Simulation summary

compound  space group  theory  result
PrRh3B2  #191  DFT (r2SCAN)  average Bader charge of Pr 1.54 e; average Bader charge of Rh -0.43 e; average Bader charge of B -0.13 e
Ti6SnBi2  #189  DFT (r2SCAN)  average Bader charge of Ti 0.95 e; average Bader charge of Sn -2.17 e; average Bader charge of Bi -1.77 e
Sm2ZrS5  #62  DFT (r2SCAN)  average Bader charge of Sm 1.95 e; average Bader charge of Zr 2.19 e; average Bader charge of S -1.22 e
MgCrN2  #194  DFT (r2SCAN)  average Bader charge of Mg 1.71 e; average Bader charge of Cr 1.60 e; average Bader charge of N -1.66 e
Ca2Rh2Al  #71  DFT (r2SCAN)  average Bader charge of Ca 1.32 e; average Bader charge of Rh -2.01 e; average Bader charge of Al 1.38 e
ordered TiNiRhGa0.5Al0.5  #115  DFT (r2SCAN)  average Bader charge of Ti 1.44 e; average Bader charge of Ni -0.69 e; average Bader charge of Rh -1.61 e; average Bader charge of Ga 0.10 e; average Bader charge of Al 1.62 e
Li5CuS3  #15  DFT (r2SCAN)  average Bader charge of Li 0.88 e; average Bader charge of Cu 0.40 e; average Bader charge of S -1.59 e
LiAuF5  #2  DFT (r2SCAN)  average Bader charge of Li 0.92 e; average Bader charge of Au 1.89 e; average Bader charge of F -0.56 e
Sr4RhTi3O12  #12  DFT (r2SCAN)  average Bader charge of Sr 1.63 e; average Bader charge of Rh 1.67 e; average Bader charge of Ti 2.32 e; average Bader charge of O -1.26 e
KNiAsF6  #143  r2SCAN+U  average Bader charge of K 0.92 e; average Bader charge of Ni 1.48 e; average Bader charge of As 2.06 e; average Bader charge of F -0.74 e
ZrTi2Ni2Pd2As4  #6  DFT (r2SCAN)  average Bader charge of Zr 1.66 e; average Bader charge of Ti 1.45 e; average Bader charge of Ni -0.10 e; average Bader charge of Pd -0.46 e; average Bader charge of As -0.86 e
Pd6Sn2Sb  #189  DFT (r2SCAN)  average Bader charge of Pd -0.32 e; average Bader charge of Sn 0.68 e; average Bader charge of Sb 0.53 e
Cs4Rb3AgF8  C2/m  DFT (r2SCAN)  average Bader charge of Cs 0.89 e; average Bader charge of Rb 0.88 e; average Bader charge of Ag 0.74 e; average Bader charge of F -0.87 e
scheelite-type HfSiO4  I41/a  DFT (r2SCAN)  average Bader charge of Hf 2.80 e; average Bader charge of Si 3.32 e; average Bader charge of O -1.53 e
HfNi3  #166  DFT (r2SCAN)  average Bader charge of Hf 1.63 e; average Bader charge of Ni -0.54 e
ordered ScHf0.5Zr0.5P2  #10  DFT (r2SCAN)  average Bader charge of Sc 1.66 e; average Bader charge of Hf 1.87 e; average Bader charge of Zr 1.80 e; average Bader charge of P -1.75 e
Ca2Pd3Sn5  #36  DFT (r2SCAN)  average Bader charge of Ca 1.38 e; average Bader charge of Pd -0.99 e; average Bader charge of Sn 0.04 e
LiLa2FeO6  R-3  r2SCAN+U  average Bader charge of Li 0.90 e; average Bader charge of La 2.17 e; average Bader charge of Fe 1.98 e; average Bader charge of O -1.20 e
Cu2CdI3Br  #8  r2SCAN+rVV10  average Bader charge of Cu 0.42 e; average Bader charge of Cd 0.85 e; average Bader charge of I -0.38 e; average Bader charge of Br -0.54 e
Ru3Si  #123  DFT (r2SCAN)  average Bader charge of Ru -0.30 e; average Bader charge of Si 0.90 e
Zr4InGe  #124  DFT (r2SCAN)  average Bader charge of Zr 0.76 e; average Bader charge of In -1.37 e; average Bader charge of Ge -1.68 e
Au8Zn3Al2  #65  DFT (r2SCAN)  average Bader charge of Au -0.73 e; average Bader charge of Zn 0.62 e; average Bader charge of Al 1.97 e
LaScAgGa  #216  DFT (r2SCAN)  average Bader charge of La 1.30 e; average Bader charge of Sc 1.45 e; average Bader charge of Ag -1.20 e; average Bader charge of Ga -1.54 e
Ba2InPuO6  I4/m  r2SCAN+U  average Bader charge of Ba 1.59 e; average Bader charge of In 1.97 e; average Bader charge of Pu 2.56 e; average Bader charge of O -1.28 e